Simulation summary

compound & space group & case & theory & remark & result \\
\hline
WAl5 & P6322 & La substituting for W, 12.5% La & HSE06 & - & DOS near EF (about ±0.4 eV) 0.222 states/eV per atom \\
WFe2Ni & P4/mmm & Mn substituting for Fe, 1 in 16 & PBEsol & - & DOS near EF (about ±0.4 eV) 0.862 states/eV per atom; DOS spin polarization near EF -21.14 %; total spin moment per cell 13.08 μ_B; largest on-site spin moment 1.297 μ_B \\
BaMg6Sn2 & #123 & neutral vacant Sn site (VSn), supercell size: 36 atoms & TASK & - & DOS near EF (about ±0.4 eV) 0.262 states/eV per atom \\
TaRu & C2/c & - & optB88-vdW & - & DOS near EF (about ±0.4 eV) 0.766 states/eV per atom \\
PtPd2Ni5Ge8 & #6 & Ru atom occupying a Pd lattice site (RuPd) (next to 6 Ge, 2 Ni and 2 Pt), 1 in every 4 substituted & HSE12s & - & DOS near EF (about ±0.4 eV) 0.222 states/eV per atom \\
Cs2AgPbBr3Cl3 & #42 & - & LDA & - & DOS near EF (about ±0.4 eV) 0.137 states/eV per atom \\
Ta2V3Mo & #166 & - & HSE06 & - & DOS near EF (about ±0.4 eV) 0.404 states/eV per atom \\
Mg2WRh3 & #123 & neutral O interstitial (O(i)), supercell size: 24 atoms & optB86b-vdW & - & DOS near EF (about ±0.4 eV) 0.623 states/eV per atom \\
barium chromate(V) (Ba3Cr2O8) & #166 & Sr atom occupying a Ba lattice site (SrBa) (6-fold site), 1 in every 6 substituted & HSE06 & doubtful: the cells may differ in a second way, such as a distortion that only some of them made, so their differences needn't come from the stated change & DOS near EF (about ±0.4 eV) 0.000 states/eV per atom \\
VSnS4 & #13 & - & LDA & - & DOS near EF (about ±0.4 eV) 0.504 states/eV per atom; largest on-site spin moment 0.880 μ_B \\
Al5N4P & #119 & neutral vacant P site (VP), supercell size: 50 atoms & GAM & - & DOS near EF (about ±0.4 eV) 0.122 states/eV per atom \\
Au2Cu3Zn3 & #47 & neutral Zn-on-Au antisite (ZnAu), supercell size: 32 atoms & N12 & - & DOS near EF (about ±0.4 eV) 0.265 states/eV per atom \\
Cu3SbSe4 & Pmn21 & Bi substituting for Se (site 1 of 3), 1 in 16 & r2SCAN & - & DOS near EF (about ±0.4 eV) 0.417 states/eV per atom \\
ZrIBr2 & Cmcm & S substituting for Br, 1 in 16 & rVV10 & - & DOS near EF (about ±0.4 eV) 0.457 states/eV per atom \\
SrPt2CuGa & #119 & Pd atom occupying a Cu lattice site (PdCu), 1 in every 5 substituted & r2SCAN+D3(BJ)+SOC & - & DOS near EF (about ±0.4 eV) 0.426 states/eV per atom \\
L12 NbRh3 & - & Cu atom occupying a Rh lattice site (CuRh), 16.7% Cu-doped & LDA & - & DOS near EF (about ±0.4 eV) 0.567 states/eV per atom \\